Task: estimate the r2SCAN meta-GGA result for Ta_Hf in a sheet of HfTiS4 (1-in-6 replacement).
Answer: lattice constant a 3.521 angstrom, lattice parameter b 6.096 angstrom, z_max − z_min of the atomic positions 2.909 angstrom, mean dopant–neighbour distance over the 6 closest atoms 2.452 angstrom and relative variation of the area per atom -1.315 %

Task: estimate the r2SCAN meta-GGA result for Y18AgPd11Cu6 in P31m, trigonal.
Answer: lattice constant a 8.560 angstrom and c lattice constant 12.12 angstrom

Task: estimate the r2SCAN meta-GGA result for TaFe2Sn in Fm-3m, cubic (remark: not the ground state).
Answer: lattice constant a 6.195 angstrom

Q: What does r2SCAN meta-GGA give for Na_Li in cubic K2LiAlH6 (1-in-4 replacement)?
A: The lattice constant a is 7.833 angstrom, the mean dopant–neighbour distance over the 6 closest atoms is 2.190 angstrom and the ΔV_atom/V_atom is 2.741 %.

Task: estimate the r2SCAN meta-GGA result for TiW4Si10 in I4/mmm.
Answer: lattice constant a 3.204 angstrom and c lattice constant 39.48 angstrom

Q: What does HSE06 hybrid DFT give for Mn_Al (site 2 of 3) in Ga4Al3N7 in Cm, monoclinic (doped with 11.1% manganese)?
A: The lattice constant a is 13.60 angstrom, the lattice parameter b is 3.162 angstrom, the c lattice constant is 7.697 angstrom, the mean dopant–neighbour distance over the 4 closest atoms is 1.970 angstrom and the ΔV_atom/V_atom is 0.630 %.

Q: What does DFT (PBEsol) give for S substituting for Cl in Na2CoF2Cl2 in C2/m (1 in 8)?
A: The lattice constant a is 11.85 angstrom, the lattice parameter b is 3.576 angstrom, the c lattice constant is 6.430 angstrom, the mean dopant–neighbour distance over the 2 closest atoms is 2.255 angstrom and the ΔV_atom/V_atom is -0.586 %.

Q: What does r2SCAN meta-GGA give for TaMo in P4mm, tetragonal?
A: The lattice constant a is 3.203 angstrom and the c lattice constant is 9.759 angstrom.